DFT results

According to r²SCAN, Al<sub>4</sub>Be<sub>16</sub>Rh<sub>3</sub>Ru [No. 156] has a density of 4.84 g/cm³, an energy above competing phases of 5 meV/atom, a cohesive energy of 4.62 eV/atom and a states at Fermi level of 0.12 per eV per atom. According to r2SCAN+rVV10, MoW<sub>2</sub>S<sub>6</sub> [No. 193] has a density of 6.61 g/cm³, an energy above competing phases of 3 meV/atom and a cohesive energy of 5.52 eV/atom. According to r2SCAN+rVV10, GaIrSe3 [R3m] has a density of 7.48 g/cm³ and a cohesive energy of 4.25 eV/atom. At the r2SCAN+rVV10 level, Bi<sub>2</sub>La<sub>3</sub>Te<sub>3</sub> [No. 129] shows a density of 7.61 g/cm³, an energy above competing phases of 11 meV/atom, a cohesive energy of 4.71 eV/atom and a states at Fermi level of 0.30 per eV per atom. According to r²SCAN, AuCu3-type Sn<sub>3</sub>Yb has a density of 8.56 g/cm³, an energy above competing phases of -13 meV/atom and a cohesive energy of 3.37 eV/atom. At the r²SCAN level, Sr<sub>3</sub>BaCs<sub>4</sub>Sb<sub>3</sub>AsO<sub>12</sub> [No. 143] shows a density of 4.85 g/cm³. According to r2SCAN+rVV10, Sb<sub>2</sub>Se<sub>2</sub>S [No. 62] has a density of 5.46 g/cm³ and a cohesive energy of 3.11 eV/atom. At the r²SCAN level, AlY<sub>3</sub>GeSi<sub>4</sub> [No. 109] shows a density of 4.41 g/cm³, an energy above competing phases of 97 meV/atom, a cohesive energy of 4.85 eV/atom and a states at Fermi level of 0.33 per eV per atom. According to r²SCAN, AlCdSrNaS<sub>4</sub> [No. 7] has a density of 3.28 g/cm³, an energy above competing phases of 64 meV/atom and a cohesive energy of 3.88 eV/atom. At the r2SCAN+rVV10 level, W<sub>3</sub>O<sub>13</sub>P<sub>2</sub> [No. 189] shows a density of 5.41 g/cm³, an energy above competing phases of 38 meV/atom, a cohesive energy of 6.16 eV/atom and a states at Fermi level of 0.14 per eV per atom. According to r2SCAN+D4, ordered Ga<sub>0.75</sub>Al<sub>0.25</sub>Te<sub>0.25</sub>Se<sub>0.75</sub> [No. 8] has a density of 4.73 g/cm³ and an energy above competing phases of 24 meV/atom. At the r2SCAN+rVV10 level, GaIn<sub>3</sub>LiP<sub>3</sub>TeS [No. 44] shows a density of 4.49 g/cm³, an energy above competing phases of 37 meV/atom and a cohesive energy of 3.46 eV/atom. According to r²SCAN, Ni2Be2P [P3m1] has a density of 5.39 g/cm³, a cohesive energy of 4.49 eV/atom and a states at Fermi level of 0.225 per eV per atom. According to r²SCAN, TaSc<sub>4</sub>N<sub>5</sub> [No. 12] has a density of 6.46 g/cm³, an energy above competing phases of 23 meV/atom, a cohesive energy of 6.84 eV/atom and a states at Fermi level of 0.20 per eV per atom. According to r²SCAN, Ti6OsSi [Pm-3] has a density of 6.68 g/cm³, an energy above competing phases of 94 meV/atom, a cohesive energy of 5.51 eV/atom and a states at Fermi level of 0.67 per eV per atom. At the r²SCAN level, InY<sub>3</sub>N<sub>3</sub> [No. 123] shows a density of 6.15 g/cm³, an energy above competing phases of 142 meV/atom, a cohesive energy of 5.70 eV/atom and a states at Fermi level of 0.16 per eV per atom. At the DFT-LDA level, YB [No. 194] shows a density of 5.12 g/cm³, an energy above competing phases of 18 meV/atom and a states at Fermi level of 0.81 per eV per atom. At the GGA-PBEsol level, LuScVMoC4 [P-6m2] shows a density of 7.82 g/cm³, an energy above competing phases of 29 meV/atom and a states at Fermi level of 0.42 per eV per atom. At the r²SCAN level, Y<sub>6</sub>C<sub>2</sub>O<sub>2</sub>N [No. 164] shows a density of 5.39 g/cm³, an energy above competing phases of 31 meV/atom, a cohesive energy of 6.35 eV/atom and a states at Fermi level of 0.22 per eV per atom. According to r²SCAN, RuYbSi<sub>3</sub> [No. 107] has a density of 7.11 g/cm³, an energy above competing phases of 56 meV/atom, a cohesive energy of 5.07 eV/atom and a states at Fermi level of 0.59 per eV per atom. At the r²SCAN level, SnTi<sub>2</sub>O<sub>6</sub> [No. 162] shows a density of 5.33 g/cm³, an energy above competing phases of 45 meV/atom and a cohesive energy of 6.09 eV/atom. According to r2SCAN+rVV10, rutile MgF<sub>2</sub> [No. 136] has a density of 3.21 g/cm³, an energy above competing phases of -3810 meV/atom and a cohesive energy of 5.07 eV/atom. Experimentally, MgF2 (P42/mnm) has a density of 3.18 g/cm³ (sellaite) and a cohesive energy of 336.82 kcal/mol (single crystal, atomization enthalpy at 298.15 K). At the r²SCAN level, CuThSiTe [No. 129] shows a density of 8.27 g/cm³, a cohesive energy of 4.64 eV/atom and a states at Fermi level of 0.405 per eV per atom. According to GGA-PBEsol, Zn<sub>2</sub>Ni<sub>4</sub>CoSi<sub>8</sub> [No. 139] has a density of 5.49 g/cm³, an energy above competing phases of 36 meV/atom and a states at Fermi level of 0.29 per eV per atom. At the GGA-PBEsol level, Cu<sub>5</sub>Li<sub>2</sub>S<sub>5</sub> [No. 5] shows a density of 4.46 g/cm³, an energy above competing phases of 26 meV/atom and a states at Fermi level of 0.52 per eV per atom. According to r²SCAN, KBO2 [R-3c] has a density of 2.40 g/cm³, an energy above competing phases of -49 meV/atom and a cohesive energy of 5.65 eV/atom. Experimentally, it has a density of 2.3 g/cm³ (298 K). At the r²SCAN level, RuBaO<sub>4</sub> [No. 62] shows a density of 5.06 g/cm³, an energy above competing phases of 18 meV/atom and a cohesive energy of 5.08 eV/atom. According to r²SCAN, Au<sub>5</sub>Na<sub>3</sub>S<sub>4</sub> [No. 37] has a density of 7.12 g/cm³, an energy above competing phases of 2 meV/atom and a cohesive energy of 3.30 eV/atom. According to r²SCAN, VTi<sub>3</sub>B<sub>4</sub>CO [No. 160] has a density of 4.98 g/cm³, an energy above competing phases of 74 meV/atom, a cohesive energy of 6.70 eV/atom and a states at Fermi level of 0.29 per eV per atom. At the r2SCAN+U level, Na2Cu3(SeO3)4 [P-1] shows a density of 3.67 g/cm³ and an energy above competing phases of 33 meV/atom. At the r²SCAN level, IrTc<sub>6</sub>Si [No. 187] shows a density of 12.04 g/cm³, an energy above competing phases of 84 meV/atom, a cohesive energy of 6.37 eV/atom and a states at Fermi level of 0.75 per eV per atom. At the r2SCAN+rVV10 level, CsScO<sub>4</sub>C [No. 189] shows a density of 4.13 g/cm³, an energy above competing phases of 110 meV/atom and a cohesive energy of 5.92 eV/atom.